Calculated properties

| Crystal | Case | Theory | Remark | Shortest bond from adsorbate Ru to surface Ti [Å] |
|---|---|---|---|---|
| (2,4-dimethylpentadienyl)(ethylcyclopentadienyl)ruthenium adsorbed on TiN(111), with a full layer of O in the places of the next N | molecular adsorbate, areal density 1.08 nm⁻² | vdW-DF2 | an idealized termination; a bond of the surface opens | 2.85 |